Computed values

RPBE//r2SCAN+rVV10 predicts that the etch step (*O)3HfF + H2O(g) → (*O)2HfF(OH)···*OH (H2O adding across the Hf-O back bond; Hf in place of the reacting Si atom) on SiO2(101) surface in the α-cristobalite phase with a silanol number of 4.9 OH/nm² (single silanols) (1.63 nm² cell) (remark: r2SCAN+rVV10 missed its lab check on barriers) has a forward barrier from the adsorbed state of 0.82 eV, a transition-state energy relative to the separated reactants of 0.30 eV and a ΔE‡_rev of 0.11 eV.

r2SCAN with semicore states predicts that an O atom (bonded to 3 In and 1 Zn at 2.01 to 2.16 Å) in amorphous 10:1:1 indium-gallium-zinc oxide (defect-free, quenched sample 1) (remark: such values missed their lab check; a learned potential made the glass) has a ¹⁷O quadrupolar coupling constant C_Q of 3.08 MHz.

HSE06 predicts that an O vacancy in amorphous In-Ga-Zn oxide (In:Ga:Zn = 1:1:2) (162-atom sample no. 1) (remark: a learned potential made the glass; not checked against measurements; corrected for the glass's own relaxation) has a migration energy for long-range transport measured from the global-minimum site, charge state +2 of 1.36 eV.

r2SCAN+rVV10 gives t-phase HfO2 (space group P42/nmc) with 18.8 cation% Ge (stress-free, one quasi-random Hf26Ge6O64 cell) (remark: this method missed its lab check; the monoclinic phase is strongly distorted; the tetragonal cell is distorted, and is tetragonal only on average) a total energy relative to monoclinic of 8.7 meV per formula unit.

r2SCAN+rVV10 predicts that one Pd atom on a suspended 1H-MoS2 monolayer having a single upper-face S vacancy, with 2% biaxial tensile strain (at the transition state for passing through) has a deformation energy of the sheet of 5.28 eV.

LC-ωPBE-D3(BJ)/SMD//B3LYP-D4 predicts that In–O bond cleavage in In(OH)F(H2O)-OIn(OH)2(H2O) (a cluster model of In2O3) by HF together with H3O⁺ in aqueous solution (3 further explicit waters, etchant at 1 mol/L, its parts already together, a path on which the metal first binds the new group) (remark: this method missed its lab check; the change with temperature is unreliable; the metal has fewer neighbors than in many solids, so may react far more easily than its film; the metal may hold too few waters; ωB97M-V's barriers on metals are below measured ones; forms with a further bridge, which can be much lower, were left out) has a log10 of the Eyring rate constant per bond (s⁻¹) at 80 °C and 1 M preassociated etchant of 6.1.

ωB97X-D3(BJ) gives the reactant complex of the gas-phase abstraction Ru(cymene)(tmm) + CH3 → Ru(cyclo[C(C(CH3)2)CHCHC(CH3)CHCH])(tmm) + CH4 (doublet; cymene: p-cymene, tmm: trimethylenemethane) an entropy change from the isolated reactants at 298 K and 1 bar of -98.8 J/(mol K), a sum of Hirshfeld atomic charges Σq over the fragment from reactant 1 of -0.02 e and a Nα − Nβ on the first reactant fragment of 0.04.

HSE06 on r2SCAN+rVV10 geometries gives α-PbO2-type TiO2 with 3 Ge for Ti in 8 formula units (one quasi-random cell, stress-free) (remark: the same calculation in r2SCAN+rVV10 missed its lab check; these methods wrongly put other TiO2 phases below rutile; the α-PbO2-type cell's phonons weren't tested) an energy with the rutile phase taken as zero of 13.5 meV per formula unit.

ωB97X-D3(BJ) predicts that the reactant complex of the gas-phase abstraction MoO2I2 + SiCl3 → MoO2I + SiCl3I (doublet) has an entropy change from the isolated reactants at 298 K and 1 bar of -171.8 J/(mol K), a Mo–Si distance for the extra bond between the two reactants of 2.72 Å, a Mayer bond index of the additional Mo–Si bond joining the two reactants of 0.49, a sum of Hirshfeld atomic charges Σq over the fragment from reactant 1 of -0.05 e and a Nα − Nβ on the first reactant fragment of 0.68.

transition-state theory on r2SCAN+rVV10 predicts that the reaction N-H* + HfCl4 → N-HfCl3* + HCl at a full inhibitor layer of benzotriazole (bound by benzotriazole + NH2* → C6H4N3* + NH3; 3.4 per nm²) on amorphous Si3N4 with surface densities of 4.3 NH2 and 4.3 NH per nm² (1.16 nm² cell, gas at 10 Pa) (remark: not checked against measurements; from a constrained structure, not a true saddle; its edge-sharing tetrahedra may be unusually reactive; one patch of a glass that a learned potential made; the slab has a lower form; with estimated vibrations) has a log10(ν / s⁻¹) of the reaction out of the adsorbed state at 250 °C of 10.8 and a log10 of the surface reaction rate constant relative to the adsorbed state, k in s⁻¹, T = 250 °C of -7.0.

r2SCAN+rVV10//rev-vdW-DF2 gives SiHI2 adsorbed on Si-terminated tetragonal MoSi2(112) (remark: the same calculation in rev-vdW-DF2 missed its lab check; some starts fell apart, so it may be short-lived) a formation energy (gas-phase references: HI, SiH4, H2) of -2.79 eV.

r2SCAN + harmonic transition-state theory gives an O vacancy near the interface of amorphous HfO2 on amorphous InGa3Zn2O8 (2.0 Å into the amorphous HfO2 from interface 1, total charge +2, reaction: H in the O vacancy + H on a nearby anion → the vacancy + H2) (remark: one path at one site in one model; only H's modes are counted; no tunnelling; not checked against measurements) a KIE (kH/kD) of the forward reaction at 125 °C of 3.1, a KIE (kH/kD) of the forward reaction at 400 °C of 2.1, a factor by which the reverse reaction is faster with hydrogen than with deuterium at 125 °C of 3.0 and a factor by which the reverse reaction is faster with hydrogen than with deuterium at 400 °C of 2.3.